Relaxed structures from a DFT study of the step O-SiMe3* + AlMe2(OiPr) → O-AlMe(OiPr)* + SiMe4 (earlier: SiMe3(NMe2) binds at O-H and loses NMe2 as HNMe2) on α-cristobalite SiO2(101) with 4.9 single silanols per nm²

They can include metastable forms, forms that only their symmetry keeps from distorting, and reference structures, such as a clean host or a free molecule. Many lattices were held, and may come from another functional. Learned potentials proposed many of the starting structures, and made any amorphous part.

A slab (1 Al, 4 C, 25 H, 65 O and 32 Si atoms), relaxed in r2SCAN+rVV10 with the first 40 atoms held:
127
Lattice="12.8567 0 0 -2.0524 12.6918 0 0 0 22" pbc="T T F"
H 7.08 2.814 4.75
H 3.353 5.987 4.75
H -0.375 9.16 4.75
H 8.755 12.333 4.75
H 1.73 0.184 5.224
H 10.859 3.357 5.224
H 7.132 6.53 5.224
H 3.405 9.703 5.224
O 5.86 1.102 6.082
Si 6.589 2.542 6.105
O 2.133 4.275 6.082
Si 2.862 5.715 6.105
O 11.262 7.448 6.082
Si -0.866 8.888 6.105
O 7.535 10.621 6.082
Si 8.264 12.061 6.105
O 9.267 0.518 6.524
O 5.539 3.691 6.524
O 1.812 6.864 6.524
O 10.941 10.037 6.524
Si 2.254 0.295 6.593
O 0 2.816 6.648
Si 11.383 3.467 6.593
O 9.129 5.989 6.648
Si 7.656 6.64 6.593
O 5.402 9.162 6.648
Si 3.929 9.813 6.593
O 1.675 12.335 6.648
O 2.383 1.84 7.04
O 11.512 5.013 7.04
O 7.785 8.186 7.04
O 4.058 11.358 7.04
Si 5.232 0.017 7.095
Si 1.505 3.19 7.095
Si 10.634 6.363 7.095
Si 6.907 9.536 7.095
O 7.806 2.577 7.164
O 4.078 5.75 7.164
O 0.351 8.923 7.164
O 9.481 12.096 7.164
Si 9.107 1.719 7.605
O 10.407 2.676 7.618
Si 5.379 4.894 7.605
O 6.682 5.85 7.615
Si 1.65 8.064 7.601
O 2.953 9.021 7.615
Si 10.783 11.237 7.606
O -0.776 12.197 7.614
O 5.218 0.676 8.567
O 1.519 3.834 8.572
O 10.645 7.001 8.577
O 6.939 10.192 8.568
O 8.923 1.145 9.112
O 5.197 4.342 9.112
O 1.458 7.462 9.086
O 10.605 10.65 9.101
Si 4.518 0.468 10.006
O 0.029 2.206 10
Si 0.832 3.616 10.012
O 9.176 5.359 10.014
Si 9.968 6.775 10.018
O 5.454 8.53 9.953
Si 6.254 9.934 9.996
O 1.68 11.749 10.004
O -0.18 4.841 10.317
O 8.953 7.993 10.339
O 5.221 11.141 10.322
O 3.552 1.703 10.362
Si 1.92 7.723 10.618
Si 11.075 10.881 10.64
Si 9.392 1.367 10.65
Si 5.643 4.57 10.654
O 10.856 0.77 10.941
O 7.108 3.951 10.932
O 3.392 7.113 10.891
O 2.051 9.294 10.925
O -0.322 10.272 10.931
O 9.469 2.929 11.031
O 5.779 6.14 11.028
O -1.679 12.456 10.973
O 5.732 0.481 11.095
Si 12.417 1.145 11.142
Si 4.933 7.51 11.112
O 7.394 9.97 11.141
O 1.974 3.648 11.152
Si 8.659 4.321 11.155
O 11.123 6.807 11.152
Si 1.233 10.677 11.159
Si 4.983 12.305 11.404
Si 3.304 2.804 11.543
Si -0.401 5.948 11.483
Si 8.729 9.114 11.489
O 8.328 0.552 11.588
O 4.571 3.819 11.595
O 0.864 6.953 11.577
O 9.993 10.116 11.579
O -0.168 1.798 12.608
O 8.91 4.991 12.62
O 5.166 8.262 12.55
O 1.597 11.282 12.581
O 4.561 11.514 12.835
H 0.752 1.769 12.915
H 9.826 4.961 12.933
O -0.744 5.212 12.896
H 6.06 8.174 12.913
O 8.369 8.397 12.907
H 4.937 10.622 12.947
O 2.971 2.126 12.96
H -0.296 4.381 13.09
H 8.773 7.542 13.093
H 3.662 1.549 13.416
H 6.947 2.065 13.503
Al 2.813 11.63 13.759
H 5.646 3.181 13.943
O 4.778 0.64 14.1
C 6.355 2.448 14.338
H 3.343 9.341 14.768
C 5.614 1.325 15.043
H 7.031 2.96 15.029
C 3.116 10.335 15.172
H 6.351 0.609 15.441
H 4.006 2.531 15.81
H 2.226 10.217 15.8
H 3.94 10.605 15.841
C 4.758 1.832 16.189
H 4.241 1.003 16.679
H 5.368 2.35 16.933

A slab (1 Al, 4 C, 25 H, 65 O and 32 Si atoms), relaxed in rev-vdW-DF2 with the first 40 atoms held:
127
Lattice="12.8567 0 0 -2.0524 12.6918 0 0 0 22" pbc="T T F"
H 7.08 2.814 4.75
H 3.353 5.987 4.75
H -0.375 9.16 4.75
H 8.755 12.333 4.75
H 1.73 0.184 5.224
H 10.859 3.357 5.224
H 7.132 6.53 5.224
H 3.405 9.703 5.224
O 5.86 1.102 6.082
Si 6.589 2.542 6.105
O 2.133 4.275 6.082
Si 2.862 5.715 6.105
O 11.262 7.448 6.082
Si -0.866 8.888 6.105
O 7.535 10.621 6.082
Si 8.264 12.061 6.105
O 9.267 0.518 6.524
O 5.539 3.691 6.524
O 1.812 6.864 6.524
O 10.941 10.037 6.524
Si 2.254 0.295 6.593
O 0 2.816 6.648
Si 11.383 3.467 6.593
O 9.129 5.989 6.648
Si 7.656 6.64 6.593
O 5.402 9.162 6.648
Si 3.929 9.813 6.593
O 1.675 12.335 6.648
O 2.383 1.84 7.04
O 11.512 5.013 7.04
O 7.785 8.186 7.04
O 4.058 11.358 7.04
Si 5.232 0.017 7.095
Si 1.505 3.19 7.095
Si 10.634 6.363 7.095
Si 6.907 9.536 7.095
O 7.806 2.577 7.164
O 4.078 5.75 7.164
O 0.351 8.923 7.164
O 9.481 12.096 7.164
Si 9.108 1.714 7.629
O 10.417 2.677 7.649
Si 5.38 4.89 7.628
O 6.692 5.85 7.646
Si 1.651 8.059 7.624
O 2.963 9.021 7.647
Si 10.782 11.231 7.628
O -0.766 12.196 7.647
O 5.22 0.681 8.582
O 1.52 3.844 8.583
O 10.651 7.014 8.586
O 6.945 10.202 8.578
O 8.914 1.134 9.146
O 5.184 4.333 9.146
O 1.444 7.449 9.119
O 10.576 10.635 9.13
Si 4.51 0.463 10.029
O 0.042 2.176 10.019
Si 0.826 3.611 10.03
O 9.187 5.332 10.019
Si 9.961 6.772 10.031
O 5.456 8.508 9.964
Si 6.245 9.934 10.01
O 1.681 11.725 10.026
O -0.217 4.829 10.334
O 8.913 7.98 10.347
O 5.186 11.137 10.325
O 3.522 1.7 10.381
Si 9.401 1.341 10.696
Si 5.653 4.549 10.698
Si 1.926 7.696 10.661
Si 11.073 10.846 10.677
O 3.403 7.058 10.923
O -0.319 10.199 10.933
O 10.871 0.718 10.977
O 7.123 3.904 10.961
O 2.092 9.274 10.988
O -1.639 12.425 11.034
O 5.72 0.497 11.142
O 9.51 2.91 11.097
O 5.819 6.127 11.091
Si 12.437 1.12 11.187
O 1.968 3.677 11.186
Si 8.677 4.306 11.193
O 11.112 6.83 11.185
Si 4.945 7.496 11.152
O 7.381 9.991 11.177
Si 1.231 10.651 11.197
Si 4.966 12.287 11.445
Si -0.422 5.934 11.522
Si 8.704 9.094 11.526
O 8.33 0.527 11.647
Si 3.288 2.798 11.585
O 0.867 6.925 11.637
O 9.991 10.082 11.64
O 4.581 3.8 11.66
O 5.166 8.283 12.591
O 1.547 11.275 12.634
O -0.152 1.799 12.657
O 8.919 5.016 12.657
O -0.802 5.182 12.936
O 8.309 8.348 12.939
H 4.877 10.537 12.933
O 4.534 11.461 12.87
H 0.781 1.764 12.969
O 2.927 2.108 13.005
H 9.848 4.983 12.974
H 6.076 8.204 12.952
H -0.379 4.321 13.111
H 8.676 7.455 13.087
H 3.629 1.53 13.474
H 7.003 2.003 13.643
Al 2.771 11.608 13.828
H 5.702 3.167 14.012
O 4.753 0.636 14.161
C 6.376 2.413 14.451
H 3.292 9.312 14.866
C 5.573 1.313 15.135
H 7.038 2.918 15.173
C 3.055 10.316 15.261
H 6.281 0.577 15.571
H 3.964 2.58 15.841
H 2.145 10.205 15.875
H 3.873 10.6 15.945
C 4.685 1.851 16.25
H 4.12 1.034 16.725
H 5.287 2.354 17.023

A slab (1 Al, 4 C, 25 H, 65 O and 32 Si atoms), relaxed in PBEsol with the first 40 atoms held:
127
Lattice="12.8567 0 0 -2.0524 12.6918 0 0 0 22" pbc="T T F"
H 7.08 2.814 4.75
H 3.353 5.987 4.75
H -0.375 9.16 4.75
H 8.755 12.333 4.75
H 1.73 0.184 5.224
H 10.859 3.357 5.224
H 7.132 6.53 5.224
H 3.405 9.703 5.224
O 5.86 1.102 6.082
Si 6.589 2.542 6.105
O 2.133 4.275 6.082
Si 2.862 5.715 6.105
O 11.262 7.448 6.082
Si -0.866 8.888 6.105
O 7.535 10.621 6.082
Si 8.264 12.061 6.105
O 9.267 0.518 6.524
O 5.539 3.691 6.524
O 1.812 6.864 6.524
O 10.941 10.037 6.524
Si 2.254 0.295 6.593
O 0 2.816 6.648
Si 11.383 3.467 6.593
O 9.129 5.989 6.648
Si 7.656 6.64 6.593
O 5.402 9.162 6.648
Si 3.929 9.813 6.593
O 1.675 12.335 6.648
O 2.383 1.84 7.04
O 11.512 5.013 7.04
O 7.785 8.186 7.04
O 4.058 11.358 7.04
Si 5.232 0.017 7.095
Si 1.505 3.19 7.095
Si 10.634 6.363 7.095
Si 6.907 9.536 7.095
O 7.806 2.577 7.164
O 4.078 5.75 7.164
O 0.351 8.923 7.164
O 9.481 12.096 7.164
Si 9.11 1.718 7.624
O 10.415 2.677 7.637
Si 5.381 4.893 7.623
O 6.69 5.851 7.634
Si 1.653 8.061 7.618
O 2.959 9.023 7.635
Si 10.783 11.234 7.624
O -0.768 12.196 7.634
O 5.217 0.663 8.585
O 1.518 3.832 8.582
O 10.656 7.01 8.581
O 6.934 10.194 8.578
O 1.462 7.459 9.116
O 10.589 10.662 9.134
O 8.935 1.166 9.153
O 5.2 4.362 9.15
Si 4.507 0.47 10.032
O 0.033 2.186 10.025
Si 0.828 3.609 10.028
O 9.17 5.348 10.002
Si 9.96 6.774 10.02
O 5.422 8.534 9.969
Si 6.239 9.939 10.012
O 1.651 11.753 10.05
O -0.206 4.832 10.321
O 8.925 7.989 10.322
O 5.206 11.156 10.338
O 3.545 1.726 10.367
Si 9.383 1.388 10.71
Si 5.633 4.593 10.708
Si 1.901 7.721 10.665
Si 11.046 10.874 10.69
O 10.85 0.796 11.04
O 7.103 3.98 11.012
O 3.377 7.117 10.98
O 2.036 9.297 10.979
O -0.347 10.255 10.983
O 5.713 0.497 11.141
O 9.462 2.952 11.117
O 5.772 6.166 11.103
O -1.7 12.447 11.064
Si 12.423 1.163 11.216
O 1.969 3.676 11.178
Si 8.661 4.361 11.204
O 11.107 6.822 11.171
Si 4.922 7.544 11.174
O 7.379 9.978 11.169
Si 1.208 10.682 11.218
Si 4.966 12.305 11.448
Si -0.429 5.929 11.505
Si 8.7 9.082 11.51
O 8.311 0.563 11.645
Si 3.291 2.807 11.576
O 0.844 6.934 11.625
O 9.97 10.085 11.633
O 4.566 3.826 11.656
O 8.954 5.102 12.641
O 5.192 8.335 12.597
O -0.111 1.857 12.663
O 1.564 11.279 12.653
H 0.84 1.832 12.928
H 9.901 5.076 12.913
O -0.818 5.169 12.908
H 6.126 8.27 12.903
O 8.303 8.31 12.903
H 4.863 10.562 12.935
O 4.534 11.493 12.875
O 2.926 2.105 12.983
H -0.44 4.277 13.043
H 8.618 7.386 12.992
H 3.627 1.515 13.467
Al 2.782 11.642 13.834
H 7 2.004 14.015
H 5.649 3.167 14.148
O 4.683 0.662 14.176
C 6.246 2.422 14.704
H 3.398 9.387 14.896
C 5.346 1.334 15.258
C 3.099 10.379 15.279
H 6.777 2.943 15.518
H 3.662 2.614 15.707
H 5.972 0.59 15.797
H 2.178 10.224 15.869
H 3.883 10.707 15.983
C 4.308 1.881 16.221
H 3.671 1.071 16.613
H 4.793 2.386 17.073
